DFT results

According to VASP (PBE), Sb impurity in strained Si(001) under Br (ε = +1.5%, Δμ_Br = −0.45 eV) has a surface free energy of 0.730 J m⁻², a Δμ at which the surface clears of -0.963 eV, a surface stress (mean) of -0.0502 N/m, a distance to the nearest phase boundary of 0.47 eV and an E_segr of -1.46 eV.